Formula  Symmetry  Theory  Result
MnSc2TiO6  P21/c  r²SCAN+U  density of states effective mass for electrons 3.5 m_e; CB effective density of states at 300 K 1.7e+20 cm⁻³; energy of the next same-spin conduction band above the lowest conduction band 0.05 eV; hole eff. mass 24 m_e; density of states effective mass of holes 17 m_e; effective density of states in the valence band at 300 K 1.8e+21 cm⁻³
Ba2BiNpO6  C2/m  r2SCAN  density of states effective mass for electrons 16 m_e; CB effective density of states at 300 K 1.5e+21 cm⁻³; energy of the next same-spin conduction band above the lowest conduction band 0.00 eV; hole eff. mass 16 m_e; density of states effective mass of holes 11 m_e; effective density of states in the valence band at 300 K 9.7e+20 cm⁻³
Am2FeSbO7  Imma  r²SCAN+U  density of states effective mass for electrons 3.4 m_e; CB effective density of states at 300 K 1.6e+20 cm⁻³; energy of the next same-spin conduction band above the lowest conduction band 0.13 eV; energy separation to the opposite-spin conduction band minimum 0.58 eV; hole eff. mass 3.3 m_e; density of states effective mass of holes 3.3 m_e
AgInGa2Cl8  P-3  r²SCAN+rVV10  density of states effective mass for electrons 0.65 m_e; CB effective density of states at 300 K 1.3e+19 cm⁻³; splitting between the lowest and second-lowest conduction bands 0.68 eV; hole eff. mass 7.0 m_e; density of states effective mass of holes 11 m_e; effective density of states in the valence band at 300 K 9e+20 cm⁻³
C13H13NO5  Pc  r²SCAN+rVV10  density of states effective mass for electrons 5.7 m_e; CB effective density of states at 300 K 3.4e+20 cm⁻³; splitting between the lowest and second-lowest conduction bands 0.00 eV; hole eff. mass 9.5 m_e; density of states effective mass of holes 8.3 m_e; effective density of states in the valence band at 300 K 6e+20 cm⁻³
HgNa3As  P21/m  r²SCAN+rVV10  density of states effective mass for electrons 0.28 m_e; CB effective density of states at 300 K 3.7e+18 cm⁻³; splitting between the lowest and second-lowest conduction bands 1.56 eV; hole eff. mass 0.62 m_e; density of states effective mass of holes 1.2 m_e; effective density of states in the valence band at 300 K 3.4e+19 cm⁻³
MnMg4Te4S  I-4  r²SCAN+rVV10  density of states effective mass for electrons 1.5 m_e; CB effective density of states at 300 K 4.5e+19 cm⁻³; energy of the next same-spin conduction band above the lowest conduction band 0.00 eV; hole eff. mass 4.0 m_e; density of states effective mass of holes 7.8 m_e; effective density of states in the valence band at 300 K 5.5e+20 cm⁻³
silver orthosilicate (Ag4SiO4)  P42/n  r2SCAN  density of states effective mass for electrons 0.85 m_e; CB effective density of states at 300 K 2e+19 cm⁻³; splitting between the lowest and second-lowest conduction bands 0.79 eV; hole eff. mass 1.3 m_e; density of states effective mass of holes 2.1 m_e; effective density of states in the valence band at 300 K 7.5e+19 cm⁻³
neodymium magnesium titanate (Nd2MgTiO6)  P21/c  r2SCAN  density of states effective mass for electrons 3.9 m_e; CB effective density of states at 300 K 2e+20 cm⁻³; splitting between the lowest and second-lowest conduction bands 0.00 eV; hole eff. mass 3.5 m_e; density of states effective mass of holes 6.3 m_e; effective density of states in the valence band at 300 K 4e+20 cm⁻³
SbTeI  C2/m  r²SCAN+rVV10  density of states effective mass for electrons 0.53 m_e; CB effective density of states at 300 K 9.7e+18 cm⁻³; splitting between the lowest and second-lowest conduction bands 0.77 eV; hole eff. mass 0.81 m_e; density of states effective mass of holes 1.2 m_e; effective density of states in the valence band at 300 K 3.3e+19 cm⁻³
Cd3(C4O4)2(OH)2  C2/m  r²SCAN+rVV10  density of states effective mass for electrons 0.59 m_e; CB effective density of states at 300 K 1.1e+19 cm⁻³; splitting between the lowest and second-lowest conduction bands 0.55 eV; hole eff. mass 1.9 m_e; density of states effective mass of holes 4.3 m_e; effective density of states in the valence band at 300 K 2.2e+20 cm⁻³
MoNbSr2O6  Fm-3m  r²SCAN+U  density of states effective mass for electrons 1.6 m_e; CB effective density of states at 300 K 4.8e+19 cm⁻³; energy of the next same-spin conduction band above the lowest conduction band 0.80 eV; hole eff. mass 1.5 m_e; density of states effective mass of holes 3.0 m_e; effective density of states in the valence band at 300 K 1.3e+20 cm⁻³